Simulation summary

beta-silicon nitride (No. 176), C interstitial, charge -1, spin 1/2, about Cs symmetry, nucleus: N with 3 Si at 1.73 to 1.74 Å, 3.47 Å from the atom with the most spin, mean of 2 alike by r2SCAN on HSE06 geometries (remark: in a test radical the isotropic part was over 25% off the all-electron value) → isotropic ¹⁴N hyperfine coupling a 2.94 MHz, axial ¹⁴N hyperfine coupling b (A∥ = a + 2b) 0.35 MHz